Computed values

DFT-PBEsol gives the orthorhombic MgGeN2(010) surface (Pna21) (6.6 Å film) an average nearest-neighbour interatomic distance of 1.860 Å, a slab thickness between the outermost nuclei of 5.323 Å and a minimum interatomic distance of 1.750 Å.
HSE06@PBE gives NbTaMgO6 (P42nm) a calculated smallest valence-to-conduction band gap at the same k-point of 4.365 eV.
PET-OMAD-S (machine-learned potential) gives the Ag2Ba2CS(11-20) surface (P-6m2) (6.4 Å film) a surface energy per unit area of 0.52 J/m2.
DFT-PBE predicts that LaSi2TaO8 (I-4m2) (remark: doubtful) has a directionally averaged hole effective mass (harmonic mean) of 1.288 m_0.
DFT-PBE gives the (001) surface of YB12 (Fm-3m) (7.5 Å film) a DOS within ~0.2 eV of EF of 0.324 states/eV per atom.
DFT-r2SCAN predicts that the SnAuY(10-10) surface (P63mc) (12.2 Å film) has a DOS within ~0.2 eV of EF of 0.420 states/eV per atom.
DFT-PBE gives N replacing O (N_O) in ordered Mg0.5Zn0.5O (R-3m) (1 in 14) (remark: doubtful: it includes the strain energy of another functional's geometry) a substitutional energy of 5.14 eV.
PBE0 gives the neutral Hg vacancy (V_Hg) in HgCdAsI (R3m) (28-atom cell) (remark: doubtful) a net spin magnetic moment per cell of 2.001 Bohr magnetons.